Calculated properties

| Compound | Space group | Functional | Remark | Formation enthalpy [eV per atom] |
|---|---|---|---|---|
| B2AlAs3 | P3m1, No. 156 | PBE | doubtful: it includes the strain energy of another functional's geometry | 0.0 |